DFT results

ordered Hf₀.₅Ti₀.₅Ru (space group Fm3̄m, cubic)
functional: r2SCAN
calculated density: 11.35 g/cm3
energy relative to competing phases: 35 meV per atom
atomization energy per atom: 6.73 eV per atom
electronic DOS g(EF): 0.16 per eV per atom